First-principles data

AlN, pair made of a hafnium dopant on an aluminum site and a titanium dopant on an aluminum site (Hf_Al–Ti_Al), charge +1, spin 1/2, about Cs symmetry, nucleus: Al with 4 N at 1.88 to 1.93 Å, 2.99 Å from the atom with the most spin / PBEsol on HSE06 geometries (remark: the isotropic part lacks core polarization) / isotropic ²⁷Al hyperfine coupling a 28.9 MHz / axial ²⁷Al hyperfine coupling b (A∥ = a + 2b) 1.03 MHz